First-principles data

At the r²SCAN level, BaCa2MgSi2O8 (P-3) shows a shear modulus of elasticity of 66.0 GPa, an elastic modulus (E) of 166 GPa, a transverse contraction ratio of 0.26, a ρ_calc of 4.08 g/cm^3, a bulk modulus of 114 GPa and a universal anisotropy factor A_U of 0.30.
According to r2SCAN+rVV10, GeAs4Se7 (P-3m1) has a shear modulus of elasticity of 27.6 GPa, an elastic modulus (E) of 67.9 GPa, a transverse contraction ratio of 0.23, a ρ_calc of 5.60 g/cm^3, a bulk modulus of 36.8 GPa and a universal anisotropy factor A_U of 1.6.
At the r²SCAN level, Hf2MoAl intermetallic (No. 123) shows a shear modulus of elasticity of 65.9 GPa, an elastic modulus (E) of 170 GPa, a transverse contraction ratio of 0.29, a ρ_calc of 10.7 g/cm^3, a bulk modulus of 136 GPa and a universal anisotropy factor A_U of 0.09.
According to r²SCAN, the strontium platinum copper arsenide SrPtCuAs2 (No. 129) has a shear modulus of elasticity of 39.3 GPa, an elastic modulus (E) of 104 GPa, a transverse contraction ratio of 0.32, a ρ_calc of 8.43 g/cm^3, a bulk modulus of 94.6 GPa and a universal anisotropy factor A_U of 0.11.
At the r2SCAN+rVV10 level, the potassium phosphide K2P3 (No. 70) shows a shear modulus of elasticity of 11.1 GPa, an elastic modulus (E) of 28.2 GPa, a transverse contraction ratio of 0.28, a ρ_calc of 2.03 g/cm^3, a bulk modulus of 20.6 GPa and a universal anisotropy factor A_U of 0.15.
According to r²SCAN, YSc2Au intermetallic (No. 71) has a shear modulus of elasticity of 40.0 GPa, an elastic modulus (E) of 100 GPa, a transverse contraction ratio of 0.25, a ρ_calc of 6.47 g/cm^3, a bulk modulus of 66.1 GPa and a universal anisotropy factor A_U of 0.21.
At the r²SCAN level, V2Mo6Cr intermetallic (No. 164) shows a shear modulus of elasticity of 108 GPa, an elastic modulus (E) of 283 GPa, a transverse contraction ratio of 0.31, a ρ_calc of 9.20 g/cm^3, a bulk modulus of 255 GPa and a universal anisotropy factor A_U of 0.39.
According to r²SCAN, the titanium silicide Ti3Si (No. 139) has a shear modulus of elasticity of 74.9 GPa, an elastic modulus (E) of 190 GPa, a transverse contraction ratio of 0.27, a ρ_calc of 4.56 g/cm^3, a bulk modulus of 138 GPa and a universal anisotropy factor A_U of 2.0.